We ran SevenNet-l3i5+D3(BJ) (machine-learned potential) on a (100)-oriented surface of NiMg4O5 [C2/m] (film thickness 4.3 Å) and found that its surface energy is 3.43 J/m2. When ordered Ba0.5Ca0.5Rh3Ge2 [P6/mmm] is calculated with DFT (LDA), the theoretical band gap is 0.00 eV. When a W substitutional on Mo (W_Mo) in ordered Ta0.5Nb0.5Mo [P4/mmm] (with 6.25% tungsten) is calculated with DFT-r2SCAN, the density of states within about 0.4 eV of the Fermi level is 0.681 states/eV per atom. When the (100) surface of Cs2NiH4 [I4/mmm] (12.2 Å film) is calculated with DFT-r2SCAN, the surface energy is 0.20 J/m2. We ran optB88-vdW on a (110)-oriented surface of ordered Ba0.75Ca0.25 [P4/mmm] (film thickness 16.9 Å) (remark: doubtful: it includes the strain energy of another functional's geometry) and found that its surface energy is 0.39 J/m2. We ran SevenNet-l3i5 (machine-learned potential) on ScY4Sb5 [I4/m] and found that its lowest optical phonon at the zone centre (negative if imaginary) is 47.35 cm⁻¹. When a (11-20)-oriented surface of Al5CuNi2 [R3m] (film thickness 4.2 Å) is calculated with DFT-r2SCAN, the density of states within about 0.2 eV of the Fermi level is 0.699 states/eV per atom. When a (010)-oriented surface of Rh2B [Pnma] (film thickness 7.5 Å) is calculated with DFT-HSE06, the theoretical band gap is 0.00 eV. We ran DFT-PBEsol on neutral antisite Ga on the As sublattice (Ga_As) in ordered Ga0.5Al0.5P0.5As0.5 [Pmm2] (simulation box of 32 atoms) (remark: doubtful) and found that its theoretical widest gap near the Fermi level is 0.206 eV. We ran PBEsol+D3 on a (10-10)-oriented surface of BiInCs2I6 [R-3] (film thickness 10.2 Å) (remark: doubtful: it includes the strain energy of another functional's geometry) and found that its surface energy is 0.22 J/m2. We ran DFT-r2SCAN on a neutral vacancy on the Ti sublattice (V_Ti) in AlNiPdTi [F-43m] (simulation box of 32 atoms) and found that its density of states within about 0.4 eV of the Fermi level is 0.634 states/eV per atom. When SrGe2O5 [P-1] is calculated with DSH, the theoretical band gap is 5.73 eV. When neutral antisite Al on the Ni sublattice (Al_Ni) in Al2Cu4AgNi [R3m] (simulation box of 32 atoms) is calculated with DFT-r2SCAN, the density of states within about 0.4 eV of the Fermi level is 0.295 states/eV per atom. When a (11-20)-oriented surface of Al4N2PAs [P3m1] (film thickness 8.8 Å) is calculated with SevenNet-l3i5 (machine-learned potential), the surface energy is 0.08 J/m2. We ran PET-OMat-S (machine-learned potential) on a (101)-oriented surface of SnPt4 [I4/m] (film thickness 10.2 Å) and found that its surface energy is 1.32 J/m2. When an Au substitutional on Ni (Au_Ni) (site 3 of 3) in Ni7Cr [P-6m2] (substitution level 1/21) is calculated with DFT-PBEsol, the density of states within about 0.4 eV of the Fermi level is 1.758 states/eV per atom, the spin polarisation near the Fermi level is 4.49 %, the net spin moment of the cell is 7.35 μB and the largest spin moment on one atom is 1.437 μB.